| formula | space group | system | theory | remark | result |
|---|---|---|---|---|---|
| β-Si3N4(0001) with 6.0 F and 6.0 NH per nm² | - | ligand transfer F* + In(CH3)3 → CH3* + InF(CH3)2, which hands CH3 to a top Si atom (originally bonded to 3 N and 1 F), 1.50 nm² cell | r2SCAN+rVV10 | - | zero-point correction to the activation barrier (from the adsorbed state) 0.04 eV; zero-point correction to the transition-state energy (relative to the separated reactants) 0.08 eV; zero-point correction to the adsorption energy before reaction 0.04 eV; zero-point correction to the reaction energy (from the separated reactants to the separated products) 0.04 eV |
| P vacancy point defect near the junction of GaAs(001) and In<sub>0.5</sub>Ga<sub>0.5</sub>P lattice-coherent with it in the plane | - | 3.5 Å into the In0.5Ga0.5P from interface 1, at a site bonded to 2 Ga + 2 In, Fermi level at the VBM of GaAs, against black P | hybrid DFT (HSE06) | one site in one model; includes a wider rearrangement of the stack; not converged with the cell's size; not checked against measurements | formation energy (charge -3) 6.53 eV |
| amorphous Ga-Zn oxide (Ga:Zn = 5:1) | - | O atom (bonded to 2 Ga and 1 Zn; 3.49 Å from the defect) at an O vacancy (charge 0; the missing O was bonded to 3 Ga; nearest metals Ga at 1.5 Å, Ga at 1.6 Å, Ga at 2.3 Å, Ga at 3.4 Å and Ga at 3.4 Å) | DFT (r2SCAN) | not checked against measurements; a learned potential made the glass; with the core hole its sign may differ | initial-state O 1s binding-energy shift (relative to its element's mean in the defect-free film) -0.07 eV; initial-state O 1s binding-energy shift (relative to the same atom without the defect) 0.10 eV |
| cobalt at the Σ3 (111) coherent twin boundary with a [1-10] tilt axis in fcc iridium | - | substituting for Ir, 5.21 solute atoms per nm² | DFT (r2SCAN) | - | shortest Co-Ir distance 2.67 Å; Bader charge of the Co solute 0.57 e; expansion normal to the boundary, relative to the clean one -0.09 Å; magnetic moment of the Co solute 1.97 μB |
| amorphous indium gallium oxide with an atomic In:Ga ratio of 1:2 | - | O atom (bonded to 1 In and 2 Ga; 2.59 Å from the defect) at interstitial H (charge -1; as H on metal; nearest metals Ga at 1.7 Å, In at 1.9 Å, In at 2.4 Å, Ga at 2.9 Å and Ga at 3.4 Å) | DFT (r2SCAN) | such values missed their lab check; a learned potential made the glass; usually not the lowest form at this charge | quadrupole coupling C_Q of ¹⁷O 5.32 MHz; field-gradient asymmetry η 0.28 |
| initially bare Cu(111), after adding 9.1 Cl per nm² | - | one impact of a neutral 15 eV Ar atom, incident along the normal, on a line that passes 0.84 Å from Cl 1.6 Å above the top and 0.17 Å from Cu 0.4 Å below the top, slab at 0 K | r2SCAN molecular dynamics | the total energy wasn't well conserved; one trajectory, not a mean | greatest recoil energy of any of the slab's Cu atoms 4.65 eV; greatest recoil energy of any of the slab's Cl atoms 5.68 eV |
| amorphous In-Ga-Zn oxide (In:Ga:Zn = 1:4:1) | - | Ga atom (bonded to 5 O; 3.76 Å from the defect) at an O vacancy (charge +2; the missing O was bonded to 2 Ga and 1 Zn; nearest metals Ga at 2.0 Å, Ga at 2.3 Å, Ga at 2.6 Å, Zn at 2.7 Å and In at 3.4 Å) | DFT (r2SCAN) | such values missed their lab check; a learned potential made the glass; includes a lasting rearrangement of the glass | quadrupole coupling C_Q of ⁷¹Ga 9.8 MHz; field-gradient asymmetry η 0.79 |
| cubic cobalt (Co) | Fm-3m, #225 | Mn_Co-N_i pair, 108-site supercell, 3.96 Å apart, sharing 1 host neighbour, N beside 6 Co | RPBE on rescaled r2SCAN geometries | not checked against measurements | binding energy (positive if they attract) -0.014 eV |
| hexagonal silicon (Si) | P6<sub>3</sub>/mmc, #194 | cleavage along the (0001) plane, hexagonal-diamond structure, cut between atomic planes 2.37 Å apart, reconstructed in a cell of 3.83 × 6.63 Å | PBEsol on rescaled r2SCAN geometries | not checked against measurements; may depend on the slab's thickness | relaxed work of separation (both faces together, for the lowest structure found in r2SCAN) 2.79 J/m² |
| wurtzite gallium(III) nitride | P6<sub>3</sub>mc, #186 | nearest-neighbor Mn<sub>Ga</sub>–Be<sub>i</sub> pair, charge +2, spin 2, about Cs symmetry, nucleus: Ga with 4 N at 1.94 to 1.98 Å, 3.15 Å from the atom with the most spin, mean of 2 alike | hybrid DFT (HSE06) | the isotropic part lacks core polarization | principal ⁶⁹Ga hyperfine value (smallest in size) 8.29 MHz; principal ⁶⁹Ga hyperfine value (middle in size) 8.58 MHz; principal ⁶⁹Ga hyperfine value (largest in size) 10.3 MHz |
| amorphous In-Ga-Zn oxide (In:Ga:Zn = 4:1:1) | - | O atom (bonded to 2 In and 1 Ga; 3.80 Å from the defect) at an O vacancy holding two H (charge 0; as two H on metals; the missing O was bonded to 3 In; nearest metals In at 2.1 Å, In at 2.2 Å, In at 2.2 Å, In at 3.0 Å and In at 3.4 Å) | LAK on r2SCAN geometries | such values missed their lab check; a learned potential made the glass | quadrupole coupling C_Q of ¹⁷O 4.00 MHz |
| cubic ordered Ga<sub>0.75</sub>Al<sub>0.25</sub>P | P-43m, #215 | point defect Pd<sub>Al</sub>, an ordered alloy | DFT (r2SCAN) | this charge state isn't settled | Bader charge of the Pd atom (defect charge +1) 0.01 e; Bader charge of the Pd atom (defect charge 0) 0.03 e; Bader charge of the Pd atom (defect charge -1) -0.03 e |
| amorphous SiO<sub>2</sub> with 4.1 OH/nm² | - | band of the bend of OH bonded to Si (mixed with the Si-O stretch of OH bonded to Si; motion of the slab's own bonds; one mode per cell) at the reacting site after the step O-H* + SiH2I2 → O-SiH2I* + HI, 1.5 nm² cell | rev-vdW-DF2 | such values missed their lab check in r2SCAN+rVV10; one small patch, and a learned potential made the glass; the product may have lower forms | harmonic wavenumber 940 cm-1 |
| monoclinic HfO2 | P21/c | Tc on Hf's site, charge 0, spin 3/2, about C1 symmetry | hybrid DFT (HSE06) | - | net spin on all the Hf atoms 0.04 electrons; net spin on all the O atoms 0.50 electrons; net spin on all the Tc atoms 2.45 electrons |
| aluminium oxide (Al<sub>2</sub>O<sub>3</sub>) | - | lattice Al atom given an initial recoil energy, corundum structure, bonded to 6 O, 190-atom cell at 0 K, kicked along [1 -0.1 -0.9 0.02], 42° from pointing at a bonded neighbour, on a line that passes 0.5 Å from the Al atom 2.8 Å ahead, one trajectory after a recoil of 88.7 eV | r2SCAN molecular dynamics | there may be one vacancy fewer | number of vacant Al sites left 2; number of vacant O sites left 0.00 |
| wurtzite Al0.67Sc0.33N with Y on 16.7% of the cation sites | - | (0001) film at +1% biaxial strain, one quasi-random Al24Sc16Y8N48 cell | r2SCAN+rVV10 | - | mean internal parameter u 0.4167 |
| second transition state in the aqueous cleavage of the Si-O bond of Si(CH2OH)(OH)2-OSiH3 (a cluster model of a low-k film or a silane's monolayer) by OH⁻ | - | 3 further explicit waters, etchant at 1 mol/L, associative path; at this point: Si-O breaks | B3LYP-D4/C-PCM | - | Si-O distance (bond to the leaving group) 2.374 Å; magnitude of the imaginary frequency 172 cm-1 |
| clean wurtzite ZnO(10-10) slab | - | ordered monolayer of the thiol C7H8S (R-SH → RS* + H*, R = benzyl, H* on a surface anion) | optB88-vdW on rev-vdW-DF2 geometries | this kind of calculation missed its lab check | packing density with the lowest energy per molecule (out of 2.39, 2.98 and 3.98) 2.39 molecules/nm² |
| inward hopping of H at the Ru (10-11) facet | - | the most weakly bound atom of an adsorbed layer of 10.6 H atoms/nm² (7 per cell), with the others left on the surface, from its most stable site on the surface to that up to 2.15 Å deep | BEEF-vdW on rescaled rev-vdW-DF2 geometries | not checked against measurements; the saddle leads to a state with another adatom moved | overall barrier (without zero-point energy) 1.23 eV |
| cyclo[CCHCHCHCH](ads) on Si-terminated MoSi<sub>2</sub>(10-11) (hexagonal phase) | - | - | rev-vdW-DF2 | - | net Bader charge on the adsorbate -1.33 e; work function change on adsorption (one adsorbate per 1.07 nm²) -0.52 eV; highest harmonic wavenumber of the adsorbate 3126 cm-1 |
| Ag at the symmetric Σ5 (310)[001] tilt GB in W (bcc) | - | substituting for W, 6.3 solute atoms per nm² | DFT (r2SCAN) | the solute changed the boundary's structure | shortest Ag-W distance 2.59 Å; shortest Ag-Ag distance 3.17 Å; Bader charge of the Ag solute -0.48 e; expansion normal to the boundary, relative to the clean one 0.07 Å |
| HfO<sub>2</sub>:(Sc,H) in the polar Pca2₁ phase, 6.25% cation-site Sc and 3.12% anion-site H | - | stress-free, one quasi-random Hf30Sc2O62H2 cell, uniform polarization reversal with the polar and spacer layers swapping roles | DFT (PBEsol) | not checked against measurements; another path to the same state is lower | switching barrier 99.9 meV per formula unit |
| single Cu atom adsorbed on the Rh(111) surface at 1/4 ML O coverage | - | - | DFT (PBEsol) | the same calculation in r2SCAN+rVV10 missed its lab check on metal adatoms; the added element's arrangement is assumed | adsorption energy from the free atom (negative if bound) -3.217 eV |
| amorphous In<sub>2</sub>O<sub>3</sub> | - | O atom (bonded to 4 In; 3.10 Å from the defect) at interstitial H (charge +1; as a hydroxyl; nearest metals In at 2.6 Å, In at 2.6 Å, In at 2.6 Å, In at 2.7 Å and In at 2.8 Å) | HSE06 on r2SCAN geometries | such values missed their lab check; a learned potential made the glass | quadrupole coupling C_Q of ¹⁷O -2.55 MHz |
| gas-phase exchange reaction between Si(CH<sub>3</sub>)<sub>3</sub>N(CH<sub>3</sub>)<sub>2</sub> and GeH<sub>4</sub> to form SiH(CH<sub>3</sub>)<sub>3</sub> + GeH<sub>3</sub>N(CH<sub>3</sub>)<sub>2</sub> | - | - | ωB97X-D3(BJ) | - | activation entropy at 298 K and 1 bar (from separated reactants, singlet path) -179.1 J/(mol K); zero-point contribution to the activation enthalpy (from separated reactants, singlet path) 11.0 kJ/mol |
| monolayer InSe on a polar monolayer of α-In2Se3-type Ga2Te3 | - | 1×1 on 1×1 cells, the polar layer strained to fit, as the polar layer's dipole switches from away from InSe to toward it | optB86b-vdW | not checked against measurements; rough, as the gap is nearly or fully closed; sensitive to the choice of valence shells | change in energy 0.68 meV/Å² |
| isolated Cr adatom at the A-type step (square microfacet) of Ni(111) | - | - | RPBE | the same calculation in r2SCAN+rVV10 missed its lab check on metal adatoms | adsorption energy at the step's foot, from the free atom (negative if bound) -3.036 eV |
| amorphous gallium zinc oxide with an atomic Ga:Zn ratio of 1:1 | - | 12 O atoms (those within 4 Å of the defect) at an O vacancy (charge 0; the missing O was bonded to 2 Ga and 1 Zn; nearest metals Ga at 1.5 Å, Ga at 1.7 Å, Ga at 3.5 Å, Ga at 3.6 Å and Zn at 3.6 Å) | DFT (r2SCAN) | not checked against measurements; a learned potential made the glass; includes a lasting rearrangement of the glass | mean initial-state O 1s binding-energy shift (relative to the same atoms without the defect) -0.01 eV |
| one palladium atom incorporated on the silicon sublattice of ScSi at 2.1 Å below the scandium-terminated (010) face | - | axes c < a < b | RPBE on rescaled rev-vdW-DF2 geometries | the same calculation in rev-vdW-DF2 missed its lab check on pure metals; reference state: run without spin, though it may be magnetic | segregation energy (from the like site 5.4 Å deep, negative if this site is favored) -0.14 eV |
| polar orthorhombic Hf<sub>0.5</sub>Zr<sub>0.5</sub>O<sub>2</sub> (space group 29) with cation-site Sr at 6.25% and compensating O vacancies on 3.12% of the O sublattice | - | (001) film at +2% biaxial strain, one quasi-random Hf15Zr15Sr2O62 cell, single domain, axis 1 the long one and 3 along the polarization as counted from fluorite | r2SCAN+rVV10 | not checked against measurements | elastic constant C11 248 GPa; elastic constant C22 326 GPa; elastic constant C33 323 GPa; elastic constant C23 97 GPa; elastic constant C13 76 GPa; elastic constant C12 74 GPa |
| TiC | Fm-3m | Bi on Ti's site | PBEsol on r2SCAN geometries | not checked against measurements | solution energy (against bulk Bi and bulk Ti) 9.54 eV |
| cubic gallium(III) arsenide | - | nearest-neighbor Be<sub>Ga</sub>–V<sub>As</sub> pair, charge +2 | DFT (r2SCAN) | such values missed their lab check, which had only other elements; one k-point can split like atoms by about 0.3 eV | initial-state Ga 2p binding-energy shift from the perfect crystal (mean over 3 atoms 3.8 Å from the defect's centre) 1.07 eV; initial-state Ga 2p binding-energy shift from the perfect crystal (mean over 6 atoms 4.1 Å from the defect's centre) 0.39 eV; initial-state Ga 2p binding-energy shift from the perfect crystal (mean over 3 atoms 4.8 Å from the defect's centre) 0.27 eV |